First-principles data

PW91 run on Pb₂CuB₂O₆ (space group R3̄m, No. 166), at 12 GPa finished: density of states N(E) averaged over approximately E_F ± 0.4 eV = 0.202 states/eV per atom, spin polarisation of the electronic states near the Fermi level = -82.34 %, maximum spin magnetic moment on a single atom = 0.661 μB
MACE-MPA-0+D3(BJ) (machine-learned potential) run on BiSbCl3I3 (space group P3) finished: Voigt–Reuss–Hill shear modulus = 3.88 GPa, Young's modulus (Voigt–Reuss–Hill average) = 9.89 GPa, elastic stiffness coefficient c11 = 19.82 GPa, elastic stiffness coefficient c12 = 4.89 GPa, elastic stiffness coefficient c13 = 5.36 GPa, elastic stiffness coefficient c33 = 6.25 GPa
r2SCAN run on Nb₃Pt₃SnGeSi₂ (space group Pm, No. 6) finished: mean first-shell distance at the Pt site = 2.605 Å
AM05 run on tantalum niobium nitride (TaNbN₂) (space group Pmm2, No. 25), at 1.5 GPa finished: volume = 10.6 Å^3/atom